Calculated properties

Q: What does r2SCAN ΔSCF on r2SCAN+rVV10 geometries give for a C atom (in C9H17HfN2O3; bonded to 2 H, N and O) of the adsorbed product of the step O-Hf(C5H5)(NMe2)2* + O3 → O-Hf(C5H5)(NMe2)(NMeCH2-OOOH)* (earlier: HfCp(NMe2)3 binds at O-H and loses NMe2 as HNMe2) on (101)-oriented α-cristobalite SiO₂ with a single-silanol surface concentration of 4.9 × 10¹⁴ cm⁻² (coverage 0.61 per nm²) (remark: not checked against measurements; the product may have lower forms)?
A: The C 1s binding energy shift vs. C bound to 3 H and N in HfCp(NMe2)3 vapor is 1.97 eV, the initial-state C 1s binding-energy shift vs. C bound to 3 H and N in gas-phase CpHf(NMe2)3 is 2.64 eV and the C 1s XPS shift, final-state part (ref. C bonded to 3 H and 1 N in HfCp(NMe2)3 gas) is -0.67 eV.